crystal; system; theory; remark; result
B3 AlAs; C_As–V_As, charge 0, Cs symmetry, local vibrational mode: the 3rd highest of 11 found about its light atoms, mainly a stretch of Al-C; r2SCAN meta-GGA; the defect has a further local mode, which wasn't calculated; "harmonic wavenumber ν̃ 579 cm^-1; vibrational wavenumber in the harmonic approximation using a cell with 64 sites and a single k point 576 cm^-1; harmonic frequency with ¹³C substituted for ¹²C at the defect C atom 561 cm^-1"
Ca-Si co-doped h-BN-like AlN (16.7% Ca, 16.7% Si of cation sites), constrained to be planar; in-plane cell vectors of the wurtzite phase's (0001) plane scaled by +2% biaxial strain, one special quasi-random Al32Ca8Si8N48 cell; DFT-LDA; not checked against measurements; "cell parameter a 3.225 Å; cell parameter c 4.414 Å"
amorphous SiO2 with a free OH density of 1.4 nm⁻²; "etch step (*O)2SiF2 + HF(g) + H2O(g) → (*O)SiF3 + *OH + H2O(g) (HF breaking the Si-O back bond, with H2O as the proton's relay; once the site has reacted with 1 HF), Si site with initial bond lengths Si-F 1.58, 1.58 Å and Si-O 1.59, 1.60 Å, breaking the 1.60 Å bond, 1.45 nm² cell"; HSE06-D3(BJ)//r²SCAN+rVV10; "r2SCAN+rVV10 missed its lab check on barriers; a better way to the gas may need less; a higher saddle may lie on the way; one patch of a glass that a learned potential made; one site of one small amorphous model; the saddle covers only a later part of the step; the saddle may be that of another motion; the surface is metastable, as it has a lower form"; overall E_a (max. rise from any state to a later one, incl. desorption) 1.11 eV
amorphous In-Ga-O with In:Ga = 1:5; "O atom (bonded to 2 In and 1 Ga; 3.19 Å from the defect) at interstitial H (charge -1; as H on metal; nearest metals Ga at 1.6 Å, Ga at 2.1 Å, In at 2.9 Å, Ga at 3.0 Å and Ga at 3.0 Å)"; r2SCAN meta-GGA; "not checked against measurements; a learned potential made the glass; usually not the lowest form at this charge; without the cell's charged background, about 0.2 eV higher per unit of positive charge; with the core hole its sign may differ"; "initial-state ΔBE(O 1s) vs. the O mean in the defect-free film -0.50 eV; initial-state O 1s core-level binding energy shift relative to the same atom in the defect-free structure 0.03 eV"